Calculated properties

## unpassivated Ge(111)-2×2 surface with germanium adatoms, reaction SiHCl3(g) → SiCl3* + H* (dissociative adsorption; SiCl3 goes to the Ge rest atom and H to the Ge adatom) at an adatom and the nearest rest atom (bare Ge and bare Ge), slab model with a 1.66 nm² lateral cell
RPBE//r2SCAN+rVV10 results
remark: not checked against measurements
adsorption energy before reaction (negative if bound): 0.21 eV
reaction energy with the separated reactants as the zero of energy, to the product: 0.78 eV
reaction energy for the lowest-energy site found, from separated reactants to product: -0.34 eV

## hydroxylated α-cristobalite SiO₂(101) with 4.9 single silanols per nm², reaction O-Sb(NMe2)2* + H2S → O-Sb(NMe2)(SH)* + HNMe2 (co-reactant's ligand exchange; following O-H* + Sb(NMe2)3 → O-Sb(NMe2)2* + HNMe2; the grafted Sb is bonded to one O of the surface), slab model with a 1.63 nm² lateral cell
rev-vdW-DF2//r2SCAN+rVV10 results
remark: not checked against measurements
adsorption energy before reaction (negative if bound): -0.43 eV
reaction energy ΔE, separated reactants → separated products: -0.41 eV
reaction energy to the adsorbed product state, referenced to the separated reactants, before desorption: -0.83 eV
E_des of the gaseous product: 0.42 eV

## hydroxylated α-Al₂O₃(0001) with 15.3 bridging OH per nm², reaction O-H* + AsCl3 → O-AsCl2* + HCl (first ligand exchange), simulation box cross-sectional area: 1.37 nm2
r2SCAN+rVV10 results
remark: not checked against measurements
reactant adsorption energy (negative if bound): -0.82 eV
overall reaction energy ΔE (isolated reactants → isolated products): -0.31 eV
ΔE_rxn from separated reactants to products still adsorbed on the surface: -0.88 eV
desorption energy E_des of the gaseous product: 0.58 eV

## β-Si₃N₄(0001) (NH₂: 6.0 nm⁻², NH: 6.0 nm⁻²), etch step (*N)SiF3 + SF4(g) → *N(SF3) + SiF4(g) (SF4 breaking the last Si-N back bond; once the site has reacted with 2 HF; the site also has a dative bond), simulation box with 1.50 nm² in-plane area
r2SCAN+rVV10 results
remark: not checked against measurements; the reference surface relaxed to a lower form
reactant adsorption energy (negative if bound): -0.61 eV
energy of reaction for the most favourable site examined, with reactants and products at infinite separation: -0.84 eV

## Cl/Ge(001)-(2×1), reaction Ge2H6(g) + Cl* → GeH3* + GeH3Cl(g) (exchange with a surface group; the two bonds swap partners) at a surface Sn atom next to Ge, slab model with a 2.56 nm² lateral cell
ωB97M-V//r2SCAN+rVV10 with a CCSD(T) cluster correction results
remark: not checked against measurements
adsorption energy before reaction (negative if bound): -0.42 eV

## OH/H-terminated Si(100)-(2×1), one of each per dimer, with all OH groups on the same side of the dimer row, reaction O-H* + Sn(NMe2)4 → O-Sn(NMe2)3* + HNMe2 (first ligand exchange), slab model with a 1.18 nm² lateral cell
rev-vdW-DF2//r2SCAN+rVV10 results
remark: not checked against measurements
adsorption energy before reaction (negative if bound): -1.20 eV
reaction energy ΔE, separated reactants → separated products: -1.25 eV
reaction energy to the adsorbed product state, referenced to the separated reactants, before desorption: -1.72 eV
E_des of the gaseous product: 0.47 eV

## hydrogen-passivated Si₀.₅Ge₀.₅(100)-2×1 surface with a single H bonded to every dimer atom, etch step (*Ge)(*Si)(*SiH)GeH + HF(g) → (*Si)(*SiH)GeHF + *GeH (HF breaking the Ge-Ge back bond), reacting Ge (pre-reaction bonds Ge–H 1.54, Ge–Si 2.40/2.46, Ge–Ge 2.44 Å), 2.44 Å bond broken, 1.22 nm² slab cell
rev-vdW-DF2//r2SCAN+rVV10 results
remark: not checked against measurements; one random arrangement of the alloy
reactant adsorption energy (negative if bound): -0.20 eV
product energy minus the sum of the isolated reactant energies: 0.49 eV

## AlN(101̄0) surface with one NH₂ bonded to each topmost Al atom and one H to each topmost N atom, reaction N-H* + SiH2(NEt2)2 → N-SiH2(NEt2)* + HNEt2 (first ligand exchange), simulation box cross-sectional area: 0.93 nm2
rev-vdW-DF2//r2SCAN+rVV10 results
remark: not checked against measurements
reactant adsorption energy (negative if bound): -0.68 eV
overall reaction energy ΔE (isolated reactants → isolated products): -0.19 eV
energy of reaction ΔEr at the most favourable site studied (reactants and products both separated): -0.40 eV
ΔE_rxn from separated reactants to products still adsorbed on the surface: -0.67 eV
desorption energy E_des of the gaseous product: 0.48 eV